First-principles data

AlB2-type hafnium diboride (space group P6/mmm, hexagonal), +2.25% biaxial (101̄0) strain at constant perpendicular cell length; DFT (r2SCAN); average DOS within approximately ±0.2 eV of the Fermi level: 0.094 states/eV per atom; strain energy: 19.50 meV atom⁻¹; ⟨σ_∥⟩ (tension positive): 13.36 GPa
tetragonal Ag₂HgPbTe₄ (space group I4̄2m, tetragonal); hybrid DFT (HSE06); average DOS within approximately ±0.2 eV of the Fermi level: 0.067 states/eV per atom
cubic CoGaRuTi (space group F4̄3m, cubic), at p = 2 GPa; DFT (r2SCAN); average DOS within approximately ±0.2 eV of the Fermi level: 0.112 states/eV per atom
InGa2N2As (space group P3m1); DFT (r2SCAN); average DOS within approximately ±0.2 eV of the Fermi level: 0.080 states/eV per atom
orthorhombic Au₂NbW (space group Pmmm, orthorhombic); DFT (r2SCAN); average DOS within approximately ±0.2 eV of the Fermi level: 0.801 states/eV per atom; Fermi-surface average of v_F: 4.710 10⁵ m/s; polarization-averaged intraband plasma energy: 6.297 eV; product of resistivity and electron mean free path, averaged over directions: 7.572 10⁻¹⁶ Ω m²
A15 vanadium-gallium (space group Pm3̄n, cubic), +3% isotropic strain within the (001) plane; AM05; average DOS within approximately ±0.2 eV of the Fermi level: 1.559 states/eV per atom; strain energy: 13.59 meV atom⁻¹; ⟨σ_∥⟩ (tension positive): 6.781 GPa
hexagonal AsLa₂Ni₂P (space group P6̄m2, hexagonal); LAK; average DOS within approximately ±0.2 eV of the Fermi level: 0.375 states/eV per atom
Sc3Rh2Ag (space group P4/mmm); r2SCAN+rVV10 (remark: doubtful); average DOS within approximately ±0.2 eV of the Fermi level: 0.456 states/eV per atom
orthorhombic Ge₂SiSn (space group Fmm2, orthorhombic), +4.5% isotropic strain within the (010) plane; DFT-PBEsol; average DOS within approximately ±0.2 eV of the Fermi level: 0.108 states/eV per atom; strain energy: 29.49 meV atom⁻¹; ⟨σ_∥⟩ (tension positive): 3.836 GPa
hexagonal Mo₃N₅Ta₂ (space group P6̄m2, hexagonal); DFT (r2SCAN); average DOS within approximately ±0.2 eV of the Fermi level: 0.423 states/eV per atom
trigonal CV₂ (space group P3̄m1, trigonal); DFT (LDA); average DOS within approximately ±0.2 eV of the Fermi level: 0.574 states/eV per atom; Fermi-surface average of v_F: 2.232 10⁵ m/s
cubic Cu₃V (space group Fm3̄m, cubic); HSEsol; average DOS within approximately ±0.2 eV of the Fermi level: 0.341 states/eV per atom; Fermi-surface average of v_F: 4.084 10⁵ m/s; VRH shear modulus G: 62.68 GPa; VRH-averaged elastic modulus E: 168.4 GPa; Hill-averaged Poisson ratio: 0.344
rock-salt ZnTe (space group Fm-3m); rVV10; average DOS within approximately ±0.2 eV of the Fermi level: 0.587 states/eV per atom; Fermi-surface average of v_F: 6.045 10⁵ m/s
cubic Cu₂MgY (space group Fm3̄m, cubic), in the unit cell of MgYAu₂; DFT (r2SCAN); average DOS within approximately ±0.2 eV of the Fermi level: 0.795 states/eV per atom; Fermi-surface average of v_F: 4.767 10⁵ m/s; polarization-averaged intraband plasma energy: 5.396 eV; product of resistivity and electron mean free path, averaged over directions: 10.00 10⁻¹⁶ Ω m²
monoclinic copper(I) selenide (space group C2/m, monoclinic); TASK; average DOS within approximately ±0.2 eV of the Fermi level: 0.117 states/eV per atom
trigonal C₄HfMoSi₂ (space group P3m1, trigonal), +1% isotropic strain within the (0001) plane; r2SCAN+SOC (remark: doubtful: the average over energy may be far from the value at the Fermi level itself, and can even change the other way); average DOS within approximately ±0.2 eV of the Fermi level: 0.309 states/eV per atom
Co3InAl2 (space group P4/mmm); DFT (r2SCAN); average DOS within approximately ±0.2 eV of the Fermi level: 0.453 states/eV per atom
AuCu2Sn (space group I-4m2); DFT (r2SCAN); average DOS within approximately ±0.2 eV of the Fermi level: 0.253 states/eV per atom; polarization-averaged intraband plasma energy: 6.906 eV; Drude ħω_p (ab-plane component): 7.103 eV; Drude plasma frequency for light polarized along c: 6.493 eV; product of resistivity and electron mean free path, averaged over directions: 10.91 10⁻¹⁶ Ω m²; ρλ perpendicular to the c-axis: 10.78 10⁻¹⁶ Ω m²
tetragonal CuGeZr₂ (space group P4/mmm, tetragonal), in the unit cell of Ti₂CuGe; DFT-PBEsol; average DOS within approximately ±0.2 eV of the Fermi level: 0.672 states/eV per atom
tetragonal AlMn₅ (space group P4/mmm, tetragonal); hybrid DFT (HSE06) (remark: doubtful); average DOS within approximately ±0.2 eV of the Fermi level: 0.360 states/eV per atom; spin polarisation in the vicinity of the Fermi level: -23.57 %; maximum spin magnetic moment on a single atom: 3.954 μB
tetragonal MgSc₂Si₂ (space group P4/mbm, tetragonal), in the unit cell of Sc₂AlSi₂; r2SCAN+rVV10 (remark: doubtful); average DOS within approximately ±0.2 eV of the Fermi level: 0.351 states/eV per atom
tetragonal CoPt₂Sn (space group P4/mmm, tetragonal), in the unit cell of RhPt₂Sn; PBEsol+SOC; average DOS within approximately ±0.2 eV of the Fermi level: 0.792 states/eV per atom; maximum spin magnetic moment on a single atom: 1.091 μB; largest magnitude of the atomic orbital moment μ_L: 0.096 μB
tetragonal Cu₂Hf₃Zn (space group P4/mmm, tetragonal); AM05; average DOS within approximately ±0.2 eV of the Fermi level: 1.202 states/eV per atom; spin polarisation in the vicinity of the Fermi level: -2.96 %; maximum spin magnetic moment on a single atom: 0.242 μB
rhombohedral AgAuLaLi (space group R3m, rhombohedral); DFT (LDA); average DOS within approximately ±0.2 eV of the Fermi level: 0.818 states/eV per atom; Fermi-surface average of v_F: 2.774 10⁵ m/s
gamma'-MoC (space group P63/mmc), at 12 GPa; hybrid DFT (HSE06); average DOS within approximately ±0.2 eV of the Fermi level: 0.265 states/eV per atom
monoclinic AgAl₃ (space group P2₁/m, monoclinic); HISS (remark: doubtful: the k-mesh, or the interpolation on it, may be too coarse); average DOS within approximately ±0.2 eV of the Fermi level: 0.359 states/eV per atom
orthorhombic FeV₂ (space group Fmmm, orthorhombic); DFT-PBEsol; average DOS within approximately ±0.2 eV of the Fermi level: 0.931 states/eV per atom; Fermi-surface average of v_F: 3.664 10⁵ m/s; spin polarisation in the vicinity of the Fermi level: 29.53 %; maximum spin magnetic moment on a single atom: 1.331 μB
orthorhombic Ag₂TaW₃ (space group Cmmm, orthorhombic); r2SCAN+rVV10; average DOS within approximately ±0.2 eV of the Fermi level: 0.591 states/eV per atom
cubic Co₄NiTi₃ (space group Im3̄m, cubic); r2SCAN+rVV10; average DOS within approximately ±0.2 eV of the Fermi level: 0.786 states/eV per atom; spin polarisation in the vicinity of the Fermi level: 6.64 %; maximum spin magnetic moment on a single atom: 1.187 μB
CaCd2GeSi (space group I4mm); DFT (r2SCAN); average DOS within approximately ±0.2 eV of the Fermi level: 0.378 states/eV per atom; polarization-averaged intraband plasma energy: 4.308 eV; Drude ħω_p (ab-plane component): 3.910 eV; Drude plasma frequency for light polarized along c: 5.009 eV; product of resistivity and electron mean free path, averaged over directions: 17.86 10⁻¹⁶ Ω m²; ρλ perpendicular to the c-axis: 24.04 10⁻¹⁶ Ω m²
orthorhombic CNZr₂ (space group Pmma, orthorhombic); BEEF-vdW; average DOS within approximately ±0.2 eV of the Fermi level: 0.398 states/eV per atom
tetragonal Al₂Co₃Nb (space group P4/mmm, tetragonal), at p = 10 GPa; DFT (r2SCAN); average DOS within approximately ±0.2 eV of the Fermi level: 0.431 states/eV per atom